When the band of the N-C stretch of CH3 bonded to N (mixed with the N-C stretch of CH2 bonded to C and N; skeletal bend at Hf bonded to three N and O; the highest in wavenumber of 3 such; one mode per cell) at the reacting site after the step O-H* + Hf(NEtMe)4 → O-Hf(NEtMe)3* + HNEtMe on amorphous SiO₂ with 4.1 OH/nm² (1.5 nm² cell) is calculated with r2SCAN+rVV10 (remark: not checked against measurements; one small patch, and a learned potential made the glass; the product may have lower forms), the infrared intensity (per cell, field normal to the surface) is 24 km/mol.
We ran GGA-PBEsol on the band of the bend of SiH bonded to three Si (6 modes per cell) at the reacting site after the step SiH2Cl2(g) → SiHCl2* + H* (at two neighbouring top atoms (bare Si and bare Si)) on otherwise hydrogen-terminated Si(111) surface (1.2 nm² cell) (remark: not checked against measurements; the product may have lower forms; rough, from few k-points) and found that its infrared intensity (per cell, summed over both in-plane directions) is 1900 km/mol.